First-principles data

formula; system; functional; remark; ΔE_mix vs. isostructural 2D GaTe and 2D InTe [meV/atom]
ordered In0.5Ga0.5Te; 2D form; PET-OMat-S+D3(BJ) (machine-learned potential); doubtful: the cell and its end members may not have kept one structure; 6.611